DFT results

Al2Ga4PAs5 (#25) by DFT (PBEsol) (remark: doubtful) => mean electronic relative permittivity 11.69, long-wavelength refractive index (mean over directions) 3.419
K2YO6Br (#225), at the lattice parameters of K2YO6I by r2SCAN+D3(BJ)-ATM (remark: doubtful) => mean electronic relative permittivity 3.927, long-wavelength refractive index (mean over directions) 1.982
K4BeP2 (#166) by r2SCAN meta-GGA => mean electronic relative permittivity 3.979, long-wavelength refractive index (mean over directions) 1.995
NaCa2PO (#123) by DFT (PBEsol) (remark: doubtful) => mean electronic relative permittivity 7.495, long-wavelength refractive index (mean over directions) 2.738
Cs2MgI2Cl2 (#139) by r2SCAN meta-GGA => mean electronic relative permittivity 2.986, long-wavelength refractive index (mean over directions) 1.728, birefringence (extraordinary less ordinary index) 0.009
Cs2Na2OI2 (#139) by DFT (PBEsol) => mean electronic relative permittivity 3.443, long-wavelength refractive index (mean over directions) 1.855, birefringence (extraordinary less ordinary index) 0.084
SrCaCl4 (#65) by r2SCAN meta-GGA => mean electronic relative permittivity 2.550, long-wavelength refractive index (mean over directions) 1.597
YS2 (C2/m) by r2SCAN+D3(BJ) => mean electronic relative permittivity 6.215, long-wavelength refractive index (mean over directions) 2.493
CdTlAs3O6 (#146) by AM05 => mean electronic relative permittivity 3.908, long-wavelength refractive index (mean over directions) 1.977, birefringence (extraordinary less ordinary index) 0.017
Cs2TiBr5I (I4mm), +1% biaxial strain in the (110) plane, other dimensions held by DFT (PBEsol) (remark: doubtful) => mean electronic relative permittivity 4.327, long-wavelength refractive index (mean over directions) 2.080
Cs2O8IBr (#119), biaxially strained by +1.5% in the (001) plane, cell otherwise fixed by HLE16 => mean electronic relative permittivity 2.126, long-wavelength refractive index (mean over directions) 1.458, birefringence (extraordinary less ordinary index) -0.008
Na2Mg2SbP (#99), (1,1) superlattice by DFT (PBEsol) (remark: doubtful) => mean electronic relative permittivity 8.408, long-wavelength refractive index (mean over directions) 2.900
RbK3AuICl2 (#6) by r2SCAN meta-GGA => mean electronic relative permittivity 2.753, long-wavelength refractive index (mean over directions) 1.659
HgZn3Se4 (#215) by EV93 (remark: doubtful) => mean electronic relative permittivity 7.304, long-wavelength refractive index (mean over directions) 2.703
α-Zn2V2O7, applied [010]–[100] shear of +2.25% by r2SCAN+D3(BJ) => mean electronic relative permittivity 4.149, long-wavelength refractive index (mean over directions) 2.037
Ag3ScCl6 (#148) by r2SCAN meta-GGA => mean electronic relative permittivity 3.934, long-wavelength refractive index (mean over directions) 1.983, birefringence (extraordinary less ordinary index) -0.018